DFT results

The band of the rock of GeH3 bonded to Si (2 modes per cell) at the reacting site after the step GeH4(g) → GeH3* + H* (at an adatom and the nearest rest atom (bare Si and bare Si)) on clean Si(111)-2×2 with adatoms (1.5 nm² surface cell) was studied in DFT-PBEsol (remark: not checked against measurements; the product may have lower forms), where its infrared intensity (per cell, field normal to the surface) equals 0.0 km/mol.
The band of the symmetric C-H stretch of CH3 bonded to N (4 modes per cell) at the reacting site before the step O-Hf(C5H5)(NMe2)2* → O-HfH(C5H5)(NMe2)* + MeN=CH2 (earlier: HfCp(NMe2)3 binds at O-H and loses NMe2 as HNMe2) on α-cristobalite SiO2(101) surface with 4.9 single silanol groups per nm² (1.6 nm² surface cell) was studied in DFT-PBEsol (remark: not checked against measurements; rough, from few k-points), where its infrared intensity (per cell, summed over both in-plane directions) equals 210 km/mol.
Within r2SCAN+rVV10, the band of the Si-C stretch of CH3 bonded to Si (mixed with the skeletal bend at Si bonded to C and three N; the higher in wavenumber of 2 such; one mode per cell) at the reacting site after the step N-H* + SiMe2(NMe2)2 → N-SiMe(NMe2)2* + CH4 on β-Si3N4(0001) with surface densities of 6.0 nm⁻² for NH2 and 6.0 nm⁻² for NH (1.5 nm² surface cell) (remark: not checked against measurements; the product may have lower forms) is found to have an infrared intensity (per cell, field normal to the surface) of 0.9 km/mol.